{"formula": "Ca₂SO", "sg": "Pmma, #51", "xc": "WC", "formation energy per atom [eV atom⁻¹]": -2.49}
{"formula": "Pt₃Ni₄", "sg": "Immm, #71", "case": "spins ferromagnetic", "xc": "r²SCAN", "formation energy per atom [eV atom⁻¹]": -0.12}
{"formula": "LiAgAlInS₄", "sg": "I-4, #82", "case": "+1.5% shear strain between [001] and [100]", "xc": "HSE06", "average distance from each atom to its closest neighbor [Å]": 2.347, "d_min(Li–first shell) [Å]": 2.434, "distance from lithium to the furthest atom in its first coordination sphere [Å]": 2.447}
{"formula": "TaNbS₈", "sg": "P422, #89", "xc": "LDA", "DOS near E_F (about ±0.2 eV) [states/eV per atom]": 0.229}